1. monoclinic HfO2 in P21/c, S on O's site, charge -1, spin 1/2, on the O site with 3 Hf at a mean 2.08 Å, about C1 symmetry, nucleus: Hf with 6 O at 2.14 to 2.26 Å and 1 S at 2.39 Å, with the most spin: HSE06 net spin on the atom (in its Voronoi cell) 0.326 electrons, net s spin on the atom (in its PAW sphere) 0.002 electrons, net p spin on the atom (in its PAW sphere) 0.003 electrons, net d spin on the atom (in its PAW sphere) 0.294 electrons
2. nickel disilicide (311) surface in Fm-3m, outer planes as cut: Ni/Si/Si/Ni at depths of 0.0/0.4/1.2/1.6 Å: rev-vdW-DF2 (remark: not checked against measurements; in this method the crystal is unstable against its neighbouring phases) surface energy (at mid-range chemical potentials) 1.8 J/m², surface energy (Si-poor limit) 1.8 J/m², surface energy (Si-rich limit) 1.8 J/m²
3. bare Pnma-NiSi(010) (shortest cell edge along b), surface Ni atom (bonded to 4 Si, and to 2 C of the adsorbate; 0.2 Å above the adsorbate-free surface's top heavy atom) beside intact adsorbed benzene, adsorbate coverage of 0.89 per nm²: r2SCAN ΔSCF on r2SCAN+rVV10 geometries (remark: its lab check passed, but had no case like this; the thin slab distorts; the surface is metastable, as it has a lower form) core-level Ni 2p3/2 binding-energy shift (relative to the substrate's own line) -0.57 eV, initial-state part of the Ni 2p3/2 shift (relative to the substrate's own line) -0.61 eV, final-state (screening) part of the Ni 2p3/2 shift (relative to the substrate's own line) 0.04 eV
4. CuAl2-type AgIn2: r²SCAN (remark: not checked against measurements) electron-phonon coupling constant λ 0.802, transport electron-phonon coupling constant λ_tr (along a) 0.734, transport electron-phonon coupling constant λ_tr (along c) 0.771, logarithmic average phonon energy ω_log 6.91 meV
5. Al/TiN/Al via interface, fcc Al(111) on both sides, with 7 atomic planes of Ti-terminated rock-salt TiN(111), listed from the bottom up, strained by up to 3.7%, close-packed rows parallel, the two leads twinned: r²SCAN (remark: this method missed its lab check; an idealized interface) work of adhesion (between the TiN and the upper Al) 4.18 J/m²
6. wurtzite zinc monoxide in P63mc, Na-H pair (Na_Zn–H_i), charge 0, atom: O with 3 Zn at 1.92 Å and 1 Na at 2.18 Å, 2.2 Å from the defect: HSE06 ΔSCF on r2SCAN geometries (remark: such values missed their lab check) core-level O 1s binding-energy shift (relative to the perfect crystal) -0.73 eV
7. elemental silicon-I, S-Sn pair (S_Si–Sn_Si), spin magnetic moments of 1 and 0 μB in charge states +1 and 0, respectively: HSE06 + one-dimensional multiphonon theory (remark: from an extrapolated curve; other routes probably dominate; such values missed their lab check badly, and real capture can be far faster) direct multiphonon capture cross-section at 300 K (electron capture at charge +1) 3.1e-16 cm², direct multiphonon capture cross-section at 150 K (electron capture at charge +1) 2.2e-16 cm², direct multiphonon capture cross-section at 450 K (electron capture at charge +1) 5.1e-16 cm², direct multiphonon capture coefficient at 300 K (electron capture at charge +1) 6.4e-09 cm³/s, activation energy of the capture cross-section near 300 K (electron capture at charge +1) 0.03 eV
8. Ru growth on Ru(0001) by thermal ALD with sequential pulses of Ru(DMPD)(EtCp) (DER) and (CH3)2NNH2, doses: 10 Pa for 2 s then 100 Pa for 10 s, with 5 s purges, dmpd: 2,4-dimethylpentadienyl: a mean-field microkinetic model on r2SCAN+rVV10//rev-vdW-DF2 (worse than guessing on published processes) (remark: this model missed its lab check; the model has no sink for the precursor's carbon, so any that stays limits growth; no growth of Ru, with solid C favoured; that may be false, as this functional puts deposition too far uphill) net Ru growth per cycle (100 °C) 0.00 atoms/nm², net Ru growth per cycle (200 °C) 0.00 atoms/nm², net Ru growth per cycle (300 °C) 0.00 atoms/nm², net Ru growth per cycle (400 °C) 0.00 atoms/nm²
9. V_O in W(110)/a-Al2O3/W(110), 1.4 Å from the outermost electrode layer at interface 1, site with 1 Al + 3 W nearest neighbours, areal density 8.8×10¹³ cm⁻²: PBEsol (remark: one site in one model; not checked against measurements) formation energy at the electrode's Fermi level (against O2 molecules) 4.46 eV, scavenging energy to move this site's O into the electrode (negative if favourable) (between the electrode's inner atoms) 4.54 eV
10. amorphous ternary oxide containing indium and zinc in a mole ratio of 1 to 3, O atom (bonded to 2 In and 1 Zn; 2.68 Å from the defect) at interstitial H (charge +1; as a hydroxyl; nearest metals Zn at 2.4 Å, Zn at 2.5 Å, Zn at 2.6 Å, In at 2.7 Å and Zn at 2.8 Å): HSE06 on r2SCAN geometries (remark: such values missed their lab check; a learned potential made the glass; includes a lasting rearrangement of the glass) quadrupole coupling C_Q of ¹⁷O -4.08 MHz
11. the gas-phase dissociative electron attachment e⁻ + BH3(NHMe2) → BH2(NHMe2) + H⁻: ωB97M-V//ωB97X-D3(BJ) (remark: not checked against measurements) thermochemical threshold energy at 0 K 3.61 eV
12. initially bare RuAl(110), after adsorbing 23.9 O per nm², 1.00 nm² cell: r2SCAN+rVV10 (remark: a rebuilt layer, which a real surface needn't reach; from a provisional projection; r2SCAN+rVV10's magnetism here may be an artefact) mean ICOHP of the intact back bonds to Al before the modification (surface Ru bonded to 1 O of the added atoms) -2.08 eV, mean ICOHP of the intact back bonds to Al after the modification (surface Ru bonded to 1 O of the added atoms) -0.83 eV
13. added Ru atom in a-Si4O5N2, q = -1, average of the lowest-energy sites of the cells: r²SCAN (remark: this method missed its lab check; a learned potential made the glass) distance from Ru to its nearest atom 1.98 Å
14. AlCl3* on Al/Ni-terminated NiAl(110) precovered with 7.5 Cl*/nm², 0.94 nm² surface supercell: RPBE//rev-vdW-DF2 (remark: the same calculation in rev-vdW-DF2 missed its lab check on clean surfaces; the layer rearranges into a higher form than its reference, and a lower one may exist; an adsorbed state may be short-lived) adsorption energy (negative if bound) 1.05 eV, change in adsorption energy from the clean surface (positive if weaker) 1.83 eV
15. aqueous conversion of [Cu(NH3)(H2O)2]⁺ (distorted T-shaped, singlet) to [Cu(NH3)(H2O)]⁺ (linear, singlet), atom balance closed with H2O(liq): r2SCAN-D4/SMD//B3LYP-D4 with no outer waters (remark: not checked against measurements) standard Gibbs energy change at 25 °C 0.9 kJ/mol
16. gaseous GeMeCl2, name: dichloro(methyl)germanium: binary-encounter-Bethe (BEB) theory on Hartree-Fock orbitals with an ωB97M-V threshold (remark: not checked against measurements) peak total electron-impact ionization cross section 12.2 Å², electron energy at the peak of the ionization cross section 68 eV
17. aqueous oxidation of the Si-H bond of Si-H on the dimer of a nine-atom cage cut from Si(100) and capped with H (a cluster model of silicon) by H2O2, stepwise oxidative pathway, 1 M etchant, 3 added explicit waters: r2SCAN-D4/SMD//B3LYP-D4 (remark: this method missed its lab check) Gibbs energy barrier at 25 °C (largest rise from the reactants or any minimum reached first) 95.5 kJ/mol, log10 of the Eyring rate per bond in s⁻¹ (25 °C, 1 mol/L of etchant) -3.9
18. carborundum in F-43m, P_Si at the ISF on the (111) plane, charge q = +1, vs. the same site in the bulk on the polar fault's lower-energy side: r2SCAN (VASP) (remark: not checked against measurements; uncertain by about 0.01 eV from the potential step across the fault) site energy (0.3 Å from the fault's middle towards the cation face, in hexagonal stacking) 0.160 eV, site energy (2.2 Å from the fault's middle towards the anion face, in hexagonal stacking) 0.261 eV, site energy (2.8 Å from the fault's middle towards the cation face, in cubic stacking) 0.023 eV, site energy (4.7 Å from the fault's middle towards the anion face, in cubic stacking) 0.247 eV, site energy (12.3 Å from the fault's middle towards the anion face, in cubic stacking) 0.244 eV
19. gaseous Ir(MeCp)(chd), name: (1,3-cyclohexadiene)(methylcyclopentadienyl)iridium: ωB97M-V//ωB97X-D3(BJ) C 2p share of the orbital emptied by vertical ionization 51 %, Ir 5d share of the orbital emptied by vertical ionization 40 %, root-mean-square radius of the orbital emptied by vertical ionization 2.0 Å
20. gaseous SnMe(OMe)3⁺, doublet, cation of: trimethoxo(methyl)tin: ωB97X-D3(BJ) largest O-Sn-O angle 107 degrees
21. amidinate ligand loss (Al(Me-amd)I* → AlI* + Me-amd*) on the Al/Co termination of CoAl(110), Me-amd: N,N'-dimethylacetamidinate: r2SCAN+rVV10//rev-vdW-DF2 (remark: this method puts whole depositions too far uphill; a bond is so stretched that an adsorbate may be little more than its pieces; the slab's lower magnetic state isn't used) reaction energy (each species adsorbed separately) 0.69 eV
22. pristine TiN (100) facet, surface Ti atom (bonded to 5 N, and to Cl of the adsorbate; 0.1 Å below the adsorbate-free surface's top heavy atom; one of 2 alike) beside reacted SiH2Cl2 (split into ClH2Si (on Ti) and Cl (on Ti)), adsorbate coverage of 0.86 per nm²: PBEsol ΔSCF on r2SCAN+rVV10 geometries (remark: its lab check passed, but had no case like this; other products may be lower) core-level Ti 2p3/2 binding-energy shift (relative to the substrate's own line) 0.19 eV
23. amorphous In-Ga-Zn-O (In:Ga:Zn = 1:2:1), O atom (bonded to 1 In, 1 Ga and 1 Zn; 2.60 Å from the defect) at an O vacancy holding two H (charge 0; as two H on metals; the missing O was bonded to 1 In, 2 Ga and 1 Zn; nearest metals Zn at 1.9 Å, Ga at 2.0 Å, In at 2.2 Å, Ga at 3.0 Å and Ga at 3.2 Å): r²SCAN (remark: not checked against measurements; a learned potential made the glass; includes a lasting rearrangement of the glass; with the core hole its sign may differ) initial-state O 1s binding-energy shift (relative to its element's mean in the defect-free film) -0.12 eV, initial-state O 1s binding-energy shift (relative to the same atom without the defect) 0.18 eV
24. amorphous In-Ga-Zn-O (In:Ga:Zn = 3:1:2), O atom (bonded to 1 In and 2 Zn; 3.08 Å from the defect) at an O vacancy holding two H (charge +2; as one H on metal and a hydroxyl; the missing O was bonded to 1 In, 1 Ga and 2 Zn; nearest metals Zn at 1.7 Å, Ga at 2.0 Å, Zn at 2.1 Å, In at 3.0 Å and Ga at 3.4 Å): r²SCAN (remark: such values missed their lab check; a learned potential made the glass; includes a lasting rearrangement of the glass) quadrupole coupling C_Q of ¹⁷O 4.68 MHz, field-gradient asymmetry η 0.88
25. amorphous In-Ga-Zn-O (In:Ga:Zn = 2:1:3), O atom (bonded to 1 In, 1 Ga and 1 Zn; 3.67 Å from the defect) at an O vacancy (charge 0; the missing O was bonded to 2 In, 1 Ga and 1 Zn; nearest metals Ga at 1.7 Å, In at 2.1 Å, In at 2.4 Å, Zn at 2.7 Å and Zn at 2.9 Å): HSE06 on r2SCAN geometries (remark: such values missed their lab check; a learned potential made the glass; it may ionize in a larger cell) quadrupole coupling C_Q of ¹⁷O 4.00 MHz
26. dissociative electron capture by gaseous SiHClBr2 to give SiClBr2⁻ and atomic hydrogen: r2SCAN-D4//ωB97X-D3(BJ) (remark: not checked against measurements) thermochemical threshold energy at 0 K 0.73 eV
27. wurtzite AlN with 4.17% Zn and 4.17% Ge on the cation sublattice, σ = 0, single SQS configuration, Al44Zn2Ge2N48: r²SCAN (remark: not checked against measurements) lattice constant a 3.113 Å, lattice constant c 5.000 Å
28. 2H-moly disulfide, O-vacancy pair (O_S–V_Mo), 2H polytype, experimental lattice constants, charge state -2: r²SCAN (remark: such values missed their lab check, which had only other elements) initial-state S 2p binding-energy shift from the perfect crystal (one atom 3.3 Å from the defect's centre, the lower in value of 2 sorts there) -0.92 eV, initial-state S 2p binding-energy shift from the perfect crystal (one atom 3.3 Å from the defect's centre, the higher in value of 2 sorts there) -0.84 eV, initial-state S 2p binding-energy shift from the perfect crystal (one atom 3.4 Å from the defect's centre) -1.62 eV, initial-state Mo 3d binding-energy shift from the perfect crystal (one atom 3.4 Å from the defect's centre, the lower in value of 2 sorts there) -1.19 eV, initial-state Mo 3d binding-energy shift from the perfect crystal (one atom 3.4 Å from the defect's centre, the higher in value of 2 sorts there) -0.73 eV, initial-state S 2p binding-energy shift from the perfect crystal (mean over 2 atoms 4.0 Å from the defect's centre) -0.79 eV
29. amorphous ternary oxide containing gallium and zinc in a mole ratio of 1 to 1, Zn atom (neighbours O at 2.03, 2.03, 2.03 and 2.18 Å; H at 1.81 Å; nearest metal Ga at 3.03 Å; 1.81 Å from the defect) at interstitial H (charge 0; as H on metal; nearest metals Zn at 1.7 Å, Zn at 1.8 Å, Ga at 3.2 Å, Ga at 3.3 Å and Ga at 3.3 Å): HSE06 on r2SCAN geometries (remark: a learned potential made the glass; the structure isn't a minimum in HSE06; the isotropic part lacks core polarization; this form is never the stable one in HSE06) isotropic ⁶⁷Zn hyperfine coupling 2.9 MHz, principal ⁶⁷Zn hyperfine value (smallest in size) -2.4 MHz, principal ⁶⁷Zn hyperfine value (middle in size) -6.3 MHz, principal ⁶⁷Zn hyperfine value (largest in size) 17.4 MHz
30. gas-phase dissociative electron attachment e⁻ + AlMe(NMe2) → AlMe + NMe2⁻: PBE0-D3(BJ)//ωB97X-D3(BJ) (remark: not checked against measurements) thermochemical threshold energy at 0 K 2.01 eV
31. clean molybdenum (110) surface, reaction Hf(MeCp)2Me(OMe) → Hf(MeCp)2Me* + OMe* (Hf(MeCp)2Me(OMe) = methoxo(methyl)bis(methylcyclopentadienyl)hafnium), 1.12 nm² supercell, gas pressure 10 Pa: transition-state theory on rev-vdW-DF2//r2SCAN+rVV10 (remark: this method missed its lab check on sticking probabilities; a higher saddle may lie on the way; crowded by its periodic images; other bonds change too; the adsorbed molecule has a nearly broken bond; the product can fall back, so it assumes a further step that takes 1 s) log10 of the net rate per site in s⁻¹, ignoring competing reactions (150 °C) 3.6, log10 of the net rate per site in s⁻¹, ignoring competing reactions (250 °C) 3.2, log10 of the net rate per site in s⁻¹, ignoring competing reactions (350 °C) 2.9, log10 of the net rate per site in s⁻¹, ignoring competing reactions (450 °C) 2.6
32. bare (001) surface of C54-TiSi2, Si atom (in H7NSi3; bonded to 2 H and N, and to Si and Ti of the surface) of reacted trisilylamine (split into H8NSi3 (on Si and Ti) and H (on Si and Ti)), adsorbate coverage of 0.64 per nm²: RPBE ΔSCF on r2SCAN+rVV10 geometries (remark: its lab check passed, but had no case like this; the thin slab distorts; the surface is metastable, as it has a lower form; other products may be lower) core-level Si 2p3/2 binding energy (from the Fermi level, calibrated to one measured line) 100.61 eV, core-level Si 2p3/2 binding-energy shift (relative to the substrate's own line) 1.53 eV